Q: What does transition-state theory on r²SCAN+rVV10 (no better than guessing on published processes) give for the initial uptake of tetrakis(dimethylamido)hafnium after the inhibitor acetylacetone (enol) (100 Pa; a layer with a one-molecule gap in each cell wherever it stays) on bare W(110) versus β-Si3N4(0001) with 6.0 OH and 6.0 NH per nm² (under 10 Pa of precursor) (remark: this method missed its lab check on sticking probabilities; first steps on ideal surfaces, not a film's selectivity; the slab has a lower form; this approach missed its lab check on selectivity; uptake on W(110) is rough)?
A: The log10 of the uptake rate on W(110) over that on hydroxylated Si3N4 (150 °C) is -3.4, the log10 of the uptake rate on W(110) over that on hydroxylated Si3N4 (250 °C) is -4.8 and the log10 of the uptake rate on W(110) over that on hydroxylated Si3N4 (350 °C) is -5.6.